We ran PET-OMat-S+D3(BJ) (machine-learned potential) on ScGaS3 (P3m1, #156) and found that its volume is 20.9 Å³ per atom.